{"formula": "Ag1 Mn1 Np1 S4", "sg": "Imma", "xc": "HSE", "calculated band gap [eV]": 0.00}
{"formula": "Br6 Mg1 Rb1 Ti1", "sg": "C2/c", "xc": "HSE", "calculated band gap [eV]": 2.65}